We ran rev-vdW-DF2 on the transition state for diffusion of O into the W(100) surface (1.2 O atoms/nm², between its most stable site up to 2.15 Å deep and that 2.15 to 4.3 Å deep) and found that its vibrational wavenumber of O in the frozen host (lower of two modes normal to the path) is 306 1/cm and its O vibrational frequency (higher of two transverse modes, frozen lattice) is 820 1/cm.

When Cd diffusion by exchange with a vacancy in cubic HfC in Fm-3m (replacing carbon, with a carbon-site vacancy as its partner) is calculated with RPBE on r2SCAN geometries (remark: not checked against measurements), the E_b(solute–vacancy), with E_b > 0 for attraction is 0.15 eV.

We ran r2SCAN on Hf on Al's site next to interstitial H in alpha-Al2O3 in R-3c (net spin 0 μB at charge +2 and 1 μB at charge +1, in a metastable form at charge +2) (remark: one charge is never the lowest (negative U); the pair isn't bound at some charges) and found that its configuration-coordinate difference ΔQ between the q = +2 and q = +1 equilibrium geometries is 2.33 amu^½ Å and its maximum atomic displacement between charge states +2 and +1 is 1.11 Å.

We ran r2SCAN on PBEsol geometries on the amorphous phase of Ru35Ti65 (amorphized by a melt-quench cycle) (remark: one sample is partly crystalline; a learned potential made the glass) and found that its approximate Ru contribution to the projected density of states at the Fermi level is 28 % and its approximate Ti contribution to the projected density of states at the Fermi level is 72 %.

We ran rev-vdW-DF2 on inward diffusion of N at the Si-terminated (021) face of the C49 phase of TiSi2 (axes a < c < b, the most weakly bound atom of an adsorbed layer of 4.9 N atoms/nm² (4 per cell), with the others left on the surface, from its most stable site up to 2.37 Å deep to that 2.37 to 4.73 Å deep) (remark: not checked against measurements; the real surface would probably be partly covered by its own adatoms) and found that its overall energy barrier without zero-point correction is 2.66 eV, its ZPE-corrected barrier minus uncorrected barrier is -0.02 eV and its kinetic prefactor (300 °C) is 6.1e+12 s⁻¹.

When a single Hf adatom at a triangular-microfacet step edge (B step) on the (111) face of Pd is calculated with PBEsol (remark: the same calculation in r2SCAN+rVV10 missed its lab check on metal adatoms; the adatom is metastable, as it's lower once it enters or rearranges the surface; the program warned about an electronic state), the adsorption energy at the step foot, relative to the free atom (negative = bound) is -9.459 eV.

We ran LAK on r2SCAN geometries on cubic SiC (3C, F-43m) doped with 7.6×10²⁰ cm⁻³ Be (1.56% of the Si sites) (ordered neutral dopants, r2SCAN lattice parameters of the pristine host, site symmetry 3m, spin-orbit coupling neglected) (remark: not checked against measurements; another form is close in energy, and other methods may prefer it) and found that its valence-band shift ΔE_v relative to the undoped crystal, aligned at the host cores is 0.088 eV, its retained spectral weight at the valence band maximum (VBM) is 79 %, its percentage contribution of beryllium to the valence band maximum (VBM) is 2.8 %, its VBM spin splitting (minority − majority) is -0.034 eV, its ΔE_CBM (doped minus undoped, host cores aligned) is 0.070 eV and its CBM spectral weight is 99 %.

When an F atom (bonded to Si of the surface; one of 3 alike) of reacted ClF3 (split into Cl (on Si) and 3 × F (on Si)) on 2×1-reconstructed Si(100) slab with both atoms of every dimer singly H-terminated (adsorbate coverage of 0.85 per nm²) is calculated with r2SCAN ΔSCF on r2SCAN+rVV10 geometries (remark: not checked against measurements; other products may be lower), the F 1s CLS relative to gas-phase ClF3 (F bonded to Cl, averaged over 3 atoms) is -2.44 eV, the initial-state F 1s core-level shift vs. F bonded to Cl in gas-phase ClF3, averaged over 3 such atoms is -1.27 eV and the final-state (screening) contribution to the F 1s binding-energy shift relative to F bonded to Cl in gaseous ClF3, averaged over 3 such atoms is -1.17 eV.

When Fe replacing Ga complexed with N replacing O (Fe_Ga–N_O) in β-Ga2O3 (charge +1, spin 5/2, on the Ga site with 6 O at a mean 2.00 Å and the O site with 3 Ga at a mean 1.87 Å, about Cs symmetry, nucleus: Ga with 4 O at 1.83 to 1.86 Å, 3.34 Å from the atom with the most spin, mean of 2 alike) is calculated with DD-PBE0 on HSE06 geometries (remark: the isotropic part lacks core polarization), the isotropic hf interaction constant a of ⁶⁹Ga is 6.03 MHz and the ⁶⁹Ga anisotropic hyperfine parameter b (A∥ = a + 2b) is 0.79 MHz.

When the etch step *GaF + *NH + HCl(g) → *GaF-Cl + *NH-H (HCl splitting its H-Cl bond over GaF and NH) on GaN(10-10) surface with one terminal Ga-F bond per top-layer Ga and one terminal N-H bond per top-layer N (simulation cell of 0.99 nm²) is calculated with r2SCAN+rVV10, the change in zero-point energy from the adsorbed reactant to the transition state is -0.06 eV, the zero-point correction to the barrier measured from the separated reactants is -0.02 eV, the ΔE_ZPE of adsorption into the pre-reaction state is 0.04 eV and the ZPE(product) − ZPE(separated reactants) is 0.15 eV.

We ran r2SCAN on P replacing Al (P_Al) in wurtzite AlN in P6_3mc (total magnetic moment 0 μB for q = 0 and 1 μB for q = -1) (remark: one charge is never the lowest (negative U)) and found that its configuration-coordinate difference ΔQ between the q = 0 and q = -1 equilibrium geometries is 3.20 amu^½ Å and its maximum atomic displacement between charge states 0 and -1 is 0.49 Å.

We ran PBEsol on Sn on Sc's site next to a vacancy of Sc in cubic Sc2O3 in Ia-3 (in the lowest form on its migration path) (remark: a rival form or path lies close; not checked against measurements) and found that its relaxation volume of the defect with charge -2, electron chemical potential at the VBM is 8.4 Å3 and its relaxation volume of the defect with charge -2, electron chemical potential at the CBM is 6.5 Å3.